r2SCAN gives BaF8W (space group P-1) a calculated direct band gap of 3.46 eV.
r2SCAN gives Ga2HfN5Ta (space group Pc) a net magnetic moment μ of 0.00 μB per atom.
r2SCAN gives MgRu5 (space group C2/m) (without spin polarization) a calculated VBM–CBM gap of 0.00 eV.
r2SCAN gives InNbSn (space group P21/c) a calculated VBM–CBM gap of 0.00 eV.
r2SCAN predicts that AlCo4Fe4MnSi3Ti3 (space group P4/mmm) has a bulk modulus B0 of 224 GPa.
r2SCAN predicts that Ag6KNbO12Sc3Sm (space group P312) has a cell volume per atom of 15.2 Å³ per atom.
r2SCAN+U predicts that MgNiFeGaO5 (space group Cm) has a cell volume per atom of 10.4 Å³ per atom.
r2SCAN predicts that the (001) BCo9 surface (space group Cmcm) has a specific surface energy of 2.65 J/m2.
r2SCAN gives Co4Ga (space group R-3m) a largest site-resolved magnetic moment of 2.16 Bohr magnetons, a μ_0M_s of 1.43 T, a magnitude of the spin polarisation of the Fermi-level density of states of 66 % and an energy advantage of parallel spin alignment over the best alternative arrangement of 70 meV per magnetic atom.
r2SCAN gives Cl2Cs2O8 (space group Cmmm) a volumetric mass density of 2.53 g/cm3, an E_hull (compound itself excluded from the hull) of 337 meV per atom and an atomization energy per atom of 2.65 eV per atom. Experiment gives Cl2Cs2O8 (orthorhombic, Pnma) a density of 3.327 g/cm³ (277 K).
r2SCAN+rVV10 gives HfSbSe6Si (space group C2/m) a volumetric mass density of 5.50 g/cm3, an E_hull (compound itself excluded from the hull) of 50 meV per atom and an atomization energy per atom of 4.11 eV per atom.
r2SCAN predicts that the (100) F6Hg2SSi surface (space group Fd-3m) has a specific surface energy of 0.72 J/m2.
HSE06+D3 gives Al2S4Ti (space group P-4m2) a ΔEf of -1.33 eV per atom.
r2SCAN gives Y3HfPt4PbBi3 (space group P-43m) a volumetric mass density of 11.67 g/cm3, an E_hull (compound itself excluded from the hull) of 24 meV per atom, an atomization energy per atom of 5.31 eV per atom and a density of states at the Fermi energy of 0.01 per eV per atom.
r2SCAN gives MoOTa (space group Cmc21) (remark: the magnetic order is undecided) a net magnetic moment μ of 0.09 μB per atom.
PBEsol+DMFT at 600 K with a fixed double counting predicts that CoMgN (space group P42/mmc) (double counting: fixed, bands: pbesol, kelvin: 600) has a magnetic-ion contribution to the states at the poorer edge of the DMFT gap (0 if there is no gap or a wide band sets it) of 0.00 %.